Relaxed structures from a DFT study of SiH3SiH2SiH2 adsorbed on Co/Si-terminated CoSi(100) precovered with 1.3 iPr-amd per nm²

They can include metastable forms and reference structures, such as a clean host or a free molecule. Learned potentials proposed many of the starting structures, and made any amorphous part.

A slab (C16Co64H41N4Si67), relaxed in rev-vdW-DF2 with the first 64 atoms held:
192
Lattice="12.4992 0 0 0 12.4992 0 0 0 25" pbc="T T F"
Co 0 2.219 6
Co 6.25 2.219 6
Co 3.125 5.344 6
Co 9.374 5.344 6
Co 0 8.469 6
Co 6.25 8.469 6
Co 3.125 11.594 6
Co 9.374 11.594 6
Si 0.983 0 6.055
Si 7.232 0 6.055
Si 4.107 3.125 6.055
Si 10.357 3.125 6.055
Si 0.983 6.25 6.055
Si 7.232 6.25 6.055
Si 4.107 9.374 6.055
Si 10.357 9.374 6.055
Si 4.687 0.58 6.874
Si 10.937 0.58 6.874
Co 2.468 1.562 6.929
Co 8.718 1.562 6.929
Si 1.562 3.704 6.874
Si 7.812 3.704 6.874
Co 5.593 4.687 6.929
Co 11.842 4.687 6.929
Si 4.687 6.829 6.874
Si 10.937 6.829 6.874
Co 2.468 7.812 6.929
Co 8.718 7.812 6.929
Si 1.562 9.954 6.874
Si 7.812 9.954 6.874
Co 5.593 10.937 6.929
Co 11.842 10.937 6.929
Co 4.687 2.468 8.21
Co 10.937 2.468 8.21
Co 1.562 5.593 8.21
Co 7.812 5.593 8.21
Co 4.687 8.718 8.21
Co 10.937 8.718 8.21
Co 1.562 11.842 8.21
Co 7.812 11.842 8.21
Si 0.58 1.562 8.264
Si 6.829 1.562 8.264
Si 3.704 4.687 8.264
Si 9.954 4.687 8.264
Si 0.58 7.812 8.264
Si 6.829 7.812 8.264
Si 3.704 10.937 8.264
Si 9.954 10.937 8.264
Co 5.344 0 9.139
Co 11.594 0 9.139
Si 3.125 0.983 9.084
Si 9.374 0.983 9.084
Co 2.219 3.125 9.139
Co 8.469 3.125 9.139
Si 0 4.107 9.084
Si 6.25 4.107 9.084
Co 5.344 6.25 9.139
Co 11.594 6.25 9.139
Si 3.125 7.232 9.084
Si 9.374 7.232 9.084
Co 2.219 9.374 9.139
Co 8.469 9.374 9.139
Si 0 10.357 9.084
Si 6.25 10.357 9.084
Co 0.021 2.225 10.417
Co 6.262 2.221 10.423
Co 3.138 5.344 10.421
Co 9.386 5.335 10.412
Co 0.016 8.475 10.43
Co 6.257 8.468 10.423
Co 3.146 11.593 10.42
Co 9.387 11.596 10.415
Si 0.994 0.001 10.486
Si 7.23 0 10.491
Si 4.111 3.115 10.499
Si 10.363 3.124 10.479
Si 7.228 6.248 10.47
Si 0.99 6.258 10.499
Si 4.105 9.366 10.495
Si 10.364 9.374 10.495
Si 4.703 0.561 11.337
Si 10.939 0.559 11.316
Co 2.505 1.52 11.324
Si 1.584 3.704 11.277
Si 7.823 3.691 11.293
Co 5.589 4.688 11.334
Co 11.845 4.696 11.34
Si 4.693 6.807 11.333
Si 10.951 6.817 11.309
Co 2.487 7.774 11.34
Co 8.73 7.774 11.286
Si 1.575 9.948 11.294
Si 7.822 9.924 11.288
Co 5.596 10.935 11.339
Co 11.839 10.938 11.347
Co 8.704 1.552 11.35
Co 10.949 2.445 12.569
Co 4.719 2.46 12.62
Co 1.619 5.618 12.616
Co 7.845 5.597 12.572
Co 4.698 8.697 12.602
Co 10.968 8.689 12.614
Co 7.852 11.803 12.591
Co 1.637 11.876 12.595
Si 0.599 1.532 12.77
Si 9.952 4.659 12.784
Si 0.595 7.756 12.85
Si 6.826 7.752 12.81
Si 3.733 10.931 12.844
Si 6.828 1.501 12.851
Si 3.725 4.688 12.852
Si 9.988 10.862 12.869
Co 2.212 3.082 13.345
Si 0.109 4.001 13.414
Si 6.329 4.001 13.42
Si 9.424 7.168 13.433
Co 2.201 9.341 13.368
Co 8.449 9.273 13.4
Si 6.326 10.225 13.434
Si 9.337 0.866 13.495
Co 8.511 3.054 13.517
Si 0.102 10.305 13.451
Co 11.645 12.41 13.519
Co 5.376 6.116 13.575
Co 11.579 6.098 13.581
Co 5.368 12.36 13.573
Si 3.26 0.934 13.653
Si 3.248 7.18 13.652
H 12.123 0.123 15.029
H 8.122 3.316 14.969
H 11.881 6.632 14.982
H 1.326 1.773 15.319
H 7.292 5.709 15.346
Si 10.646 0.787 15.421
Si 9.865 3.035 15.438
H 1.223 7.721 15.363
H 2.589 9.793 15.409
H 7.277 12.032 15.386
N 3.121 0.815 15.487
N 5.369 6.393 15.486
N 3.171 7.141 15.497
N 5.291 12.491 15.503
Si 11.116 5.095 15.603
H 2.997 3.518 15.701
H 7.521 7.997 16.013
C 2.043 1.605 16.145
C 2.003 7.803 16.139
C 4.211 0.361 16.171
C 6.644 6.027 16.177
C 4.318 6.83 16.165
H 6.046 10.017 16.23
C 6.556 12.132 16.212
C 2.239 9.303 16.347
H 7.135 1.698 16.485
H 5.986 3.992 16.527
H 12.259 4.736 16.517
H 10.207 5.893 16.511
C 2.53 3 16.56
H 1.302 9.799 16.646
H 10.335 12.429 16.624
H 9.206 2.988 16.815
C 7.395 7.218 16.782
H 1.675 3.606 16.894
C 6.531 10.757 16.888
H 1.033 12.36 16.999
C 7.117 0.768 17.072
C 6.51 4.793 17.075
H 8.4 6.884 17.081
H 3.007 9.513 17.11
H 7.565 10.42 17.057
C 1.227 0.915 17.246
H 8.154 0.529 17.346
H 0.255 1.428 17.317
H 7.513 4.421 17.334
H 1.441 6.036 17.295
H 3.272 2.966 17.374
C 1.389 7.13 17.373
H 0.323 7.401 17.413
C 4.099 0.221 17.669
C 4.325 6.965 17.667
H 6.922 7.681 17.658
H 6.011 10.738 17.857
H 3.286 12.018 17.899
H 6.566 0.962 18.002
H 5.965 4.973 18.012
H 3.919 7.934 17.977
H 3.7 6.18 18.116
H 5.325 6.874 18.081
H 5.01 12.333 18.114
H 1.688 0.972 18.24
H 3.863 1.176 18.154
H 1.842 7.447 18.321

A slab (C16Co64H41N4Si67), relaxed in rev-vdW-DF2 with the first 64 atoms held:
192
Lattice="12.4992 0 0 0 12.4992 0 0 0 25" pbc="T T F"
Co 0 2.219 6
Co 6.25 2.219 6
Co 3.125 5.344 6
Co 9.374 5.344 6
Co 0 8.469 6
Co 6.25 8.469 6
Co 3.125 11.594 6
Co 9.374 11.594 6
Si 0.983 0 6.055
Si 7.232 0 6.055
Si 4.107 3.125 6.055
Si 10.357 3.125 6.055
Si 0.983 6.25 6.055
Si 7.232 6.25 6.055
Si 4.107 9.374 6.055
Si 10.357 9.374 6.055
Si 4.687 0.58 6.874
Si 10.937 0.58 6.874
Co 2.468 1.562 6.929
Co 8.718 1.562 6.929
Si 1.562 3.704 6.874
Si 7.812 3.704 6.874
Co 5.593 4.687 6.929
Co 11.842 4.687 6.929
Si 4.687 6.829 6.874
Si 10.937 6.829 6.874
Co 2.468 7.812 6.929
Co 8.718 7.812 6.929
Si 1.562 9.954 6.874
Si 7.812 9.954 6.874
Co 5.593 10.937 6.929
Co 11.842 10.937 6.929
Co 4.687 2.468 8.21
Co 10.937 2.468 8.21
Co 1.562 5.593 8.21
Co 7.812 5.593 8.21
Co 4.687 8.718 8.21
Co 10.937 8.718 8.21
Co 1.562 11.842 8.21
Co 7.812 11.842 8.21
Si 0.58 1.562 8.264
Si 6.829 1.562 8.264
Si 3.704 4.687 8.264
Si 9.954 4.687 8.264
Si 0.58 7.812 8.264
Si 6.829 7.812 8.264
Si 3.704 10.937 8.264
Si 9.954 10.937 8.264
Co 5.344 0 9.139
Co 11.594 0 9.139
Si 3.125 0.983 9.084
Si 9.374 0.983 9.084
Co 2.219 3.125 9.139
Co 8.469 3.125 9.139
Si 0 4.107 9.084
Si 6.25 4.107 9.084
Co 5.344 6.25 9.139
Co 11.594 6.25 9.139
Si 3.125 7.232 9.084
Si 9.374 7.232 9.084
Co 2.219 9.374 9.139
Co 8.469 9.374 9.139
Si 0 10.357 9.084
Si 6.25 10.357 9.084
Co 0.02 2.225 10.417
Co 6.262 2.221 10.422
Co 3.137 5.344 10.421
Co 9.386 5.335 10.412
Co 0.015 8.475 10.43
Co 6.257 8.468 10.423
Co 3.145 11.593 10.42
Co 9.387 11.596 10.415
Si 0.994 0.001 10.486
Si 7.23 0 10.491
Si 4.111 3.114 10.499
Si 10.363 3.123 10.479
Si 7.227 6.248 10.47
Si 0.989 6.258 10.499
Si 4.105 9.366 10.495
Si 10.363 9.374 10.496
Si 4.703 0.561 11.337
Si 10.939 0.559 11.316
Co 2.505 1.52 11.324
Si 1.584 3.703 11.277
Si 7.824 3.691 11.293
Co 5.589 4.688 11.333
Co 11.844 4.696 11.34
Si 4.693 6.807 11.333
Si 10.95 6.817 11.309
Co 2.487 7.774 11.339
Co 8.729 7.774 11.286
Si 1.575 9.948 11.293
Si 7.822 9.923 11.288
Co 5.596 10.935 11.338
Co 11.839 10.938 11.348
Co 8.704 1.551 11.351
Co 10.948 2.445 12.569
Co 4.719 2.459 12.62
Co 1.619 5.618 12.615
Co 7.844 5.597 12.572
Co 4.698 8.697 12.602
Co 10.967 8.689 12.615
Co 7.852 11.803 12.591
Co 1.637 11.877 12.595
Si 0.598 1.532 12.769
Si 9.951 4.659 12.784
Si 0.594 7.755 12.849
Si 6.825 7.75 12.812
Si 3.732 10.931 12.843
Si 6.828 1.5 12.852
Si 3.724 4.688 12.85
Si 9.988 10.861 12.869
Co 2.211 3.081 13.344
Si 0.108 4.001 13.414
Si 6.329 4 13.419
Si 9.423 7.168 13.435
Co 2.201 9.341 13.367
Co 8.449 9.273 13.401
Si 6.326 10.223 13.433
Si 9.337 0.865 13.495
Co 8.511 3.054 13.516
Si 0.103 10.305 13.452
Co 11.646 12.411 13.519
Co 5.373 6.114 13.576
Co 11.579 6.098 13.581
Co 5.368 12.359 13.573
Si 3.26 0.934 13.653
Si 3.246 7.18 13.651
H 12.125 0.129 15.028
H 8.12 3.314 14.968
H 11.884 6.63 14.982
H 1.337 1.795 15.315
Si 10.647 0.788 15.421
Si 9.863 3.035 15.438
H 7.281 5.691 15.354
H 1.225 7.747 15.357
H 2.612 9.8 15.414
H 7.272 12.011 15.389
N 3.123 0.821 15.486
N 5.358 6.379 15.489
N 3.164 7.139 15.496
N 5.289 12.486 15.504
Si 11.115 5.094 15.602
H 3.026 3.524 15.703
H 7.517 7.967 16.047
C 2.051 1.621 16.143
C 2.002 7.814 16.136
C 4.21 0.361 16.171
C 6.628 6.001 16.183
C 4.306 6.814 16.166
H 6.027 10.002 16.223
C 6.551 12.114 16.214
C 2.259 9.31 16.352
H 7.147 1.675 16.492
H 5.965 3.962 16.5
H 12.257 4.733 16.517
H 10.207 5.894 16.509
C 2.55 3.011 16.559
H 10.341 12.431 16.625
H 1.329 9.816 16.657
H 9.204 2.985 16.815
C 7.378 7.183 16.808
H 1.698 3.626 16.888
C 6.512 10.738 16.886
H 1.027 12.384 16.997
C 7.119 0.745 17.077
C 6.483 4.756 17.064
H 8.377 6.84 17.116
H 3.032 9.505 17.113
H 7.543 10.395 17.062
C 1.228 0.938 17.243
H 0.259 1.458 17.311
H 7.482 4.38 17.329
H 1.41 6.051 17.284
H 8.155 0.495 17.352
H 3.286 2.971 17.378
C 1.373 7.145 17.365
H 0.311 7.431 17.4
C 4.095 0.221 17.669
C 4.304 6.931 17.671
H 6.896 7.642 17.681
H 5.985 10.719 17.852
H 3.277 12.024 17.899
H 6.569 0.942 18.007
H 5.927 4.922 17.997
H 3.91 7.903 17.989
H 3.662 6.152 18.104
H 5.298 6.82 18.091
H 5.003 12.326 18.116
H 1.688 0.994 18.238
H 3.866 1.178 18.154
H 1.825 7.452 18.317

A slab (C16Co64H41N4Si67), relaxed in rev-vdW-DF2 with the first 64 atoms held:
192
Lattice="12.4992 0 0 0 12.4992 0 0 0 25" pbc="T T F"
Co 0 2.219 6
Co 6.25 2.219 6
Co 3.125 5.344 6
Co 9.374 5.344 6
Co 0 8.469 6
Co 6.25 8.469 6
Co 3.125 11.594 6
Co 9.374 11.594 6
Si 0.983 0 6.055
Si 7.232 0 6.055
Si 4.107 3.125 6.055
Si 10.357 3.125 6.055
Si 0.983 6.25 6.055
Si 7.232 6.25 6.055
Si 4.107 9.374 6.055
Si 10.357 9.374 6.055
Si 4.687 0.58 6.874
Si 10.937 0.58 6.874
Co 2.468 1.562 6.929
Co 8.718 1.562 6.929
Si 1.562 3.704 6.874
Si 7.812 3.704 6.874
Co 5.593 4.687 6.929
Co 11.842 4.687 6.929
Si 4.687 6.829 6.874
Si 10.937 6.829 6.874
Co 2.468 7.812 6.929
Co 8.718 7.812 6.929
Si 1.562 9.954 6.874
Si 7.812 9.954 6.874
Co 5.593 10.937 6.929
Co 11.842 10.937 6.929
Co 4.687 2.468 8.21
Co 10.937 2.468 8.21
Co 1.562 5.593 8.21
Co 7.812 5.593 8.21
Co 4.687 8.718 8.21
Co 10.937 8.718 8.21
Co 1.562 11.842 8.21
Co 7.812 11.842 8.21
Si 0.58 1.562 8.264
Si 6.829 1.562 8.264
Si 3.704 4.687 8.264
Si 9.954 4.687 8.264
Si 0.58 7.812 8.264
Si 6.829 7.812 8.264
Si 3.704 10.937 8.264
Si 9.954 10.937 8.264
Co 5.344 0 9.139
Co 11.594 0 9.139
Si 3.125 0.983 9.084
Si 9.374 0.983 9.084
Co 2.219 3.125 9.139
Co 8.469 3.125 9.139
Si 0 4.107 9.084
Si 6.25 4.107 9.084
Co 5.344 6.25 9.139
Co 11.594 6.25 9.139
Si 3.125 7.232 9.084
Si 9.374 7.232 9.084
Co 2.219 9.374 9.139
Co 8.469 9.374 9.139
Si 0 10.357 9.084
Si 6.25 10.357 9.084
Co 0.02 2.225 10.417
Co 6.262 2.221 10.422
Co 3.137 5.344 10.421
Co 9.386 5.335 10.412
Co 0.015 8.475 10.43
Co 6.257 8.468 10.423
Co 3.145 11.593 10.42
Co 9.387 11.596 10.415
Si 0.994 0.001 10.486
Si 7.23 0 10.491
Si 4.111 3.114 10.498
Si 10.363 3.123 10.479
Si 7.227 6.248 10.47
Si 0.989 6.258 10.499
Si 4.105 9.366 10.496
Si 10.363 9.374 10.496
Si 4.703 0.561 11.337
Si 10.939 0.559 11.316
Co 2.505 1.519 11.324
Si 1.584 3.703 11.276
Si 7.824 3.691 11.293
Co 5.589 4.688 11.333
Co 11.844 4.696 11.34
Si 4.693 6.807 11.333
Si 10.95 6.817 11.309
Co 2.487 7.774 11.339
Co 8.729 7.774 11.286
Si 1.575 9.948 11.293
Si 7.822 9.923 11.288
Co 5.596 10.935 11.338
Co 11.839 10.937 11.348
Co 8.704 1.551 11.351
Co 10.948 2.445 12.568
Co 4.719 2.459 12.619
Co 1.619 5.618 12.615
Co 7.844 5.597 12.573
Co 4.698 8.697 12.602
Co 10.967 8.689 12.615
Co 7.852 11.803 12.591
Co 1.637 11.877 12.595
Si 0.598 1.532 12.768
Si 9.951 4.659 12.784
Si 0.594 7.756 12.849
Si 6.825 7.75 12.813
Si 3.733 10.931 12.843
Si 6.828 1.499 12.852
Si 3.724 4.687 12.85
Si 9.988 10.861 12.869
Co 2.211 3.081 13.344
Si 0.108 4 13.414
Si 6.329 4 13.418
Si 9.423 7.168 13.435
Co 2.201 9.341 13.367
Co 8.449 9.273 13.401
Si 6.326 10.223 13.433
Si 9.337 0.865 13.496
Co 8.511 3.054 13.516
Si 0.103 10.305 13.453
Co 11.646 12.411 13.519
Co 5.373 6.114 13.576
Co 11.579 6.098 13.581
Co 5.368 12.358 13.574
Si 3.261 0.935 13.653
Si 3.246 7.18 13.651
H 12.126 0.131 15.028
H 8.12 3.312 14.968
H 11.885 6.63 14.982
H 1.343 1.806 15.315
Si 10.648 0.789 15.421
Si 9.862 3.035 15.439
H 7.278 5.689 15.354
H 1.226 7.756 15.356
H 2.622 9.801 15.417
H 7.27 12.003 15.391
N 3.124 0.825 15.487
N 5.355 6.375 15.49
N 3.162 7.138 15.496
N 5.289 12.485 15.505
Si 11.115 5.094 15.603
H 3.039 3.528 15.703
C 2.056 1.629 16.143
C 2.003 7.818 16.136
H 7.511 7.962 16.055
C 4.211 0.362 16.172
C 6.624 5.995 16.184
C 4.303 6.81 16.166
H 6.02 9.997 16.219
C 6.548 12.108 16.215
C 2.268 9.312 16.354
H 7.152 1.667 16.497
H 5.962 3.954 16.493
H 12.259 4.73 16.515
H 10.209 5.894 16.512
C 2.56 3.018 16.559
H 10.341 12.431 16.626
H 1.341 9.822 16.661
H 9.203 2.986 16.816
C 7.372 7.176 16.814
H 1.71 3.636 16.886
C 6.504 10.731 16.885
H 1.025 12.397 16.999
C 7.121 0.735 17.08
C 6.479 4.747 17.061
H 8.372 6.833 17.122
H 3.043 9.501 17.115
H 7.534 10.385 17.064
C 1.23 0.951 17.244
H 0.263 1.474 17.311
H 7.478 4.371 17.326
H 1.399 6.056 17.28
H 8.156 0.481 17.354
H 3.295 2.976 17.379
C 1.368 7.15 17.363
H 0.307 7.443 17.397
C 4.095 0.223 17.67
C 4.298 6.921 17.671
H 6.889 7.631 17.688
H 5.973 10.713 17.849
H 3.274 12.029 17.899
H 6.573 0.932 18.011
H 5.921 4.909 17.993
H 3.908 7.893 17.993
H 3.652 6.142 18.099
H 5.291 6.803 18.095
H 5.001 12.325 18.116
H 1.689 1.006 18.239
H 3.87 1.181 18.154
H 1.82 7.454 18.316

A slab (C16Co64H41N4Si67), relaxed in rev-vdW-DF2 with the first 64 atoms held:
192
Lattice="12.4992 0 0 0 12.4992 0 0 0 25" pbc="T T F"
Co 0 2.219 6
Co 6.25 2.219 6
Co 3.125 5.344 6
Co 9.374 5.344 6
Co 0 8.469 6
Co 6.25 8.469 6
Co 3.125 11.594 6
Co 9.374 11.594 6
Si 0.983 0 6.055
Si 7.232 0 6.055
Si 4.107 3.125 6.055
Si 10.357 3.125 6.055
Si 0.983 6.25 6.055
Si 7.232 6.25 6.055
Si 4.107 9.374 6.055
Si 10.357 9.374 6.055
Si 4.687 0.58 6.874
Si 10.937 0.58 6.874
Co 2.468 1.562 6.929
Co 8.718 1.562 6.929
Si 1.562 3.704 6.874
Si 7.812 3.704 6.874
Co 5.593 4.687 6.929
Co 11.842 4.687 6.929
Si 4.687 6.829 6.874
Si 10.937 6.829 6.874
Co 2.468 7.812 6.929
Co 8.718 7.812 6.929
Si 1.562 9.954 6.874
Si 7.812 9.954 6.874
Co 5.593 10.937 6.929
Co 11.842 10.937 6.929
Co 4.687 2.468 8.21
Co 10.937 2.468 8.21
Co 1.562 5.593 8.21
Co 7.812 5.593 8.21
Co 4.687 8.718 8.21
Co 10.937 8.718 8.21
Co 1.562 11.842 8.21
Co 7.812 11.842 8.21
Si 0.58 1.562 8.264
Si 6.829 1.562 8.264
Si 3.704 4.687 8.264
Si 9.954 4.687 8.264
Si 0.58 7.812 8.264
Si 6.829 7.812 8.264
Si 3.704 10.937 8.264
Si 9.954 10.937 8.264
Co 5.344 0 9.139
Co 11.594 0 9.139
Si 3.125 0.983 9.084
Si 9.374 0.983 9.084
Co 2.219 3.125 9.139
Co 8.469 3.125 9.139
Si 0 4.107 9.084
Si 6.25 4.107 9.084
Co 5.344 6.25 9.139
Co 11.594 6.25 9.139
Si 3.125 7.232 9.084
Si 9.374 7.232 9.084
Co 2.219 9.374 9.139
Co 8.469 9.374 9.139
Si 0 10.357 9.084
Si 6.25 10.357 9.084
Co 0.021 2.226 10.417
Co 6.262 2.221 10.422
Co 3.137 5.344 10.421
Co 9.386 5.335 10.411
Co 0.016 8.475 10.43
Co 6.256 8.469 10.423
Co 3.146 11.593 10.42
Co 9.386 11.595 10.415
Si 0.994 0.001 10.487
Si 7.229 0 10.491
Si 4.11 3.115 10.499
Si 10.363 3.124 10.479
Si 7.227 6.248 10.47
Si 0.99 6.258 10.5
Si 4.105 9.367 10.498
Si 10.364 9.374 10.494
Si 4.702 0.559 11.339
Si 10.938 0.56 11.312
Co 2.506 1.519 11.322
Co 8.705 1.551 11.349
Si 1.584 3.704 11.278
Si 7.823 3.691 11.293
Co 5.588 4.689 11.335
Co 11.846 4.694 11.342
Si 4.692 6.806 11.334
Si 10.951 6.817 11.308
Co 2.487 7.774 11.341
Co 8.729 7.775 11.284
Si 1.578 9.949 11.295
Si 7.821 9.924 11.289
Co 5.595 10.935 11.342
Co 11.841 10.937 11.344
Co 10.949 2.444 12.568
Co 4.719 2.459 12.618
Co 1.62 5.618 12.617
Co 7.845 5.596 12.571
Co 4.697 8.697 12.604
Co 10.967 8.69 12.613
Co 7.851 11.803 12.59
Co 1.641 11.878 12.599
Si 0.601 1.536 12.769
Si 6.828 1.501 12.85
Si 9.952 4.657 12.783
Si 6.826 7.753 12.808
Si 3.727 4.687 12.861
Si 0.595 7.756 12.851
Si 3.735 10.93 12.86
Si 9.987 10.861 12.865
Co 2.214 3.081 13.345
Si 0.11 4.001 13.422
Si 6.33 4.001 13.421
Si 9.421 7.169 13.429
Co 2.199 9.339 13.372
Co 8.448 9.274 13.401
Si 6.325 10.226 13.439
Si 0.102 10.304 13.448
Si 9.335 0.864 13.495
Co 8.51 3.051 13.514
Co 11.646 12.409 13.507
Co 5.379 6.117 13.574
Co 11.577 6.1 13.576
Co 5.371 12.361 13.579
Si 3.259 0.934 13.652
Si 3.248 7.177 13.652
H 12.125 0.095 15.008
H 8.116 3.289 14.97
H 11.86 6.643 14.977
H 1.262 1.6 15.32
H 7.31 5.748 15.343
Si 10.665 0.794 15.407
Si 9.865 3.034 15.432
H 1.208 7.652 15.368
H 2.522 9.758 15.43
H 7.281 11.961 15.39
N 5.34 0.092 15.503
N 3.171 0.911 15.494
N 5.374 6.397 15.484
N 3.169 7.121 15.496
Si 11.064 5.119 15.592
H 2.637 3.543 15.895
H 7.496 8.039 16.012
C 1.986 7.748 16.143
C 4.311 0.594 16.169
C 1.974 1.487 16.158
C 6.656 6.054 16.173
C 4.319 6.82 16.163
H 5.912 10.065 16.193
C 6.575 12.139 16.214
H 10.086 5.913 16.427
C 2.182 9.251 16.364
H 6.035 4.007 16.513
H 12.162 4.819 16.575
H 10.386 12.437 16.619
H 7.237 1.67 16.663
C 2.181 2.914 16.683
H 1.23 9.715 16.663
H 1.119 12.058 16.664
H 9.216 2.982 16.813
C 7.381 7.259 16.782
H 1.203 3.353 16.931
C 6.366 10.784 16.895
C 1.271 0.539 17.138
C 7.28 0.666 17.109
C 6.542 4.816 17.069
H 8.39 6.944 17.087
H 2.939 9.48 17.132
H 8.34 0.384 17.175
H 7.339 10.377 17.212
H 7.55 4.462 17.33
H 1.476 5.958 17.289
H 0.281 0.956 17.383
C 1.393 7.05 17.373
H 0.32 7.292 17.416
C 4.409 0.894 17.645
H 2.82 2.971 17.576
C 4.324 6.951 17.667
H 6.894 7.715 17.653
H 5.009 1.804 17.792
H 5.718 10.843 17.783
H 5.989 4.981 18.003
H 3.902 7.913 17.979
H 1.792 0.379 18.09
H 6.898 0.717 18.136
H 3.437 1.064 18.099
H 3.71 6.155 18.112
H 5.324 6.874 18.081
H 4.896 0.08 18.187
H 1.837 7.375 18.323
